Computed values

Within one-shot HSE06 on r2SCAN+rVV10 orbitals and geometries, a free-standing (101) film of 8 cation layers cut from non-polar orthorhombic (Pbcn) HfO2 (indexed on a 4.9 × 5.7 × 5.2 Å cell, bare) (remark: not checked against measurements; it may have no barrier to the lower form; only metastable) is found to have a surface energy σ (mean of both faces) of 1.64 J m⁻² and an E_rel (reference: bulk monoclinic P21/c) of 587.4 meV per cation.

free-standing GeO2(001) (α-PbO2-type parent phase, Pbcn, No. 60, thickness of 4 cation layers) (bare slab, Miller indices for a 4.3 × 5.3 × 4.8 Å cell) was studied in LDA on r2SCAN+rVV10 geometries (remark: not checked against measurements), where its surface energy σ (mean of both faces) equals 1.56 J m⁻² and its energy difference ΔE relative to the bulk tetragonal rutile (P42/mnm) phase equals 650.5 meV per cation.

Within r2SCAN+rVV10, a free-standing (101) slab of tetragonal (P42/nmc) Hf0.5Zr0.5O2 with 5 cation layers (hkl relative to a 3.6 Å × 3.6 Å × 5.2 Å cell, alternating Hf and Zr cation planes, each surface covered with 5 H2O per 45 Å² cell) (remark: this method missed its lab check; it may have no barrier to the lower form; only metastable) is found to have a surface energy σ (mean of both faces, relative to the crystal and free H2O at 0 K) of -0.56 J m⁻².

a free-standing α-Al2O3(10-10) slab (corundum, R-3c) with 12 cation layers (orientation given for a 4.8 × 4.8 × 13.0 Å bulk cell, 2 × 2 nitrogen atoms replacing 2 × 3 oxygen atoms per 62 Å² cell on each face) was studied in r2SCAN+rVV10 (remark: not checked against measurements), where its surface energy σ (mean of both faces, relative to the crystal and free NH3 and H2O at 0 K) equals 5.92 J m⁻², its energy referenced to the bulk α phase (corundum structure, space group R-3c) and free NH3 and H2O molecules at 0 K equals 948.4 meV per cation, its reaction energy per 3 O replaced by 2 N in the bare film, consuming NH3 and releasing H2O (negative if favorable) equals 6.270 eV and its unsigned vacuum potential jump ΔV_vac between opposite faces equals 0.00 eV.

a free-standing rutile (P42/mnm) TiO2(110) slab with 4 cation layers (p(2×1), 1 × (3 O → 2 N) per face per 38 Å² cell) was studied in one-shot HSE06 on r2SCAN+rVV10 orbitals and geometries (remark: not checked against measurements), where its surface energy σ (mean of both faces, relative to the crystal and free NH3 and H2O at 0 K) equals 2.35 J m⁻², its reaction energy per 3 O replaced by 2 N in the bare film, consuming NH3 and releasing H2O (negative if favorable) equals 4.494 eV and its ionization energy shift with respect to the bare film (referenced to the bulk band edge, average of both faces) equals -0.92 eV.

Within one-shot HSE06 on r2SCAN+rVV10 orbitals and geometries, an unsupported w-ZnO(0001) film (P6_3mc, 10 cation layers) (2 H⁺ on the negative surface balanced by as many OH⁻ on the positive surface, adsorbed in a 36 Å² (2×2) cell) (remark: not checked against measurements) is found to have a surface energy σ (mean of both faces, relative to the crystal and free H2O at 0 K) of 0.44 J m⁻² and a ΔE vs. bulk WZ (P63mc) + free H2O at 0 K of 50.0 meV per cation.